DFT results

When Zn2GaAl3O8 in Cm is calculated with DFT-LDA, the electron effective mass is 0.32 m0.

When Mg6HgTe7 in R3m is calculated with DFT-LDA, the electron effective mass is 0.12 m0.

When CdMg₃S₃Te in P3m1 (biaxially strained by +2% in the (0001) plane, cell otherwise fixed) is calculated with DFT (PBEsol), the electron effective mass is 0.20 m0.

When CuBiF₄ in R3̄m (under 7.5 GPa) is calculated with r2SCAN meta-GGA, the electron effective mass is 1.08 m0.

When NaReO₄ (sodium rhenate(VII)) in I4₁/a (lattice fixed to that of AgReO₄) is calculated with r2SCAN meta-GGA, the electron effective mass is 3.02 m0.

When rock-salt RbH in Fm-3m (+0.75% biaxial strain in the (001) plane) is calculated with DFT (PBEsol), the electron effective mass is 0.46 m0.

When ZnGeTi2O6 in R3 is calculated with mBJ (remark: doubtful), the electron effective mass is 3.18 m0.

When InBAl₂N₄ in P3m1 is calculated with r2SCAN meta-GGA, the electron effective mass is 0.31 m0.

When CuGaHfTiO₆ in R3 is calculated with r2SCAN meta-GGA (remark: doubtful), the electron effective mass is 4.14 m0.

We ran DFT (PBE) on alpha-gallium(III) arsenate (biaxial ε_∥ = +3%, (112̄0) plane) and found that its electron effective mass is 0.45 m0.

We ran DFT (PBE) on LaAlTa₂O₈ in C2 (biaxial ε_∥ = +1%, (100) plane) and found that its electron effective mass is 1.03 m0.

When CdZnS2 in P-4m2 (+2% uniaxial strain along [110], other dimensions held) is calculated with DFT (PBEsol), the electron effective mass is 0.14 m0.

We ran r2SCAN+SOC on La₂Ti₂O₇ (lanthanum dititanate) in Cmc2₁ and found that its electron effective mass is 1.56 m0.

We ran GLLB-SC on AlB₂P₃ in P3m1 (uniaxially strained by +1% along [0001], zero transverse strain) and found that its electron effective mass is 0.39 m0.

We ran DFT-LDA on HfSi₇C₈ in P3m1 and found that its electron effective mass is 1.16 m0.

We ran DFT (PBE) on PbCd2S2Se in P3m1 and found that its electron effective mass is 0.27 m0.

We ran r2SCAN+rVV10 on SrSnO2 in P4mm and found that its electron effective mass is 0.50 m0.

When NaLiV2O4 in P-3m1 is calculated with DFT (PBE), the electron effective mass is 1.31 m0.

When Sn₂ZrTiO₆ in P4mm is calculated with LAK, the electron effective mass is 1.21 m0.

We ran r2SCAN meta-GGA on MgGeO₃ (magnesium metagermanate) in P4mm (under 0.5 GPa) and found that its electron effective mass is 0.26 m0.

We ran DFT (PBE) on KAu₃S₂ in C2/m (biaxial ε_∥ = -1.5%, (001) plane) and found that its electron effective mass is 0.38 m0.

When GeSi₂ in Cm (uniaxially strained by +1.6% along [010], zero transverse strain) is calculated with DFT (PBEsol) (remark: doubtful: the gap is so narrow that the bands may be inverted), the electron effective mass is 0.24 m0.

We ran DFT (PBE) on orthorhombic magnesium silicon nitride (under uniaxial strain of -1% in the [100] direction) and found that its electron effective mass is 0.35 m0.

We ran DFT (PBEsol) on cubic lanthanum aluminum oxide (uniaxially strained by +2% along [110], zero transverse strain) and found that its electron effective mass is 0.52 m0.